DFT results

| crystal | symmetry | system | functional | remark | result |
|---|---|---|---|---|---|
| gaseous Ni(NH2) | - | name: amidonickel | r²SCAN-D4//ωB97X-D3(BJ) | not checked against measurements; the double hybrid and the other functionals disagree | AIE 7.58 eV |
| single gas-phase pair of neutral P and Tc atoms | - | lowest-energy electronic solution found, head-on encounter, energy as ECM | scalar-relativistic CCSD(T) | not checked against measurements | distance of closest approach r0 at E = 1 eV 1.663 angstrom; distance of closest approach r0 at E = 3 eV 1.598 angstrom; distance of closest approach r0 at E = 10 eV 1.455 angstrom; distance of closest approach r0 at E = 30 eV 1.259 angstrom; distance of closest approach r0 at E = 100 eV 1.009 angstrom; distance of closest approach r0 at E = 300 eV 0.775 angstrom |
| Pt(111) with a terrace O density of 0.9 per nm² | - | etch step *Pt + *O → PtO(g) (the Pt is an adatom, and takes O from the terrace), 1.07 nm^2 surface supercell | r²SCAN+rVV10 | not checked against measurements; its electronic state is in doubt; the open-shell product is less sure | ΔE_rxn including desorption of the products 3.98 eV; desorption energy of the gaseous product from its lowest adsorbed form found 4.04 eV |
| TaN | P-6m2 | free-standing 0.43 nm thick (0001) film, 3 atomic layers, both faces Ta-terminated | RPBE on rescaled r²SCAN geometries | functionals differ widely on its moments | Fermi-level DOS per atom 1.12 states/(eV atom) |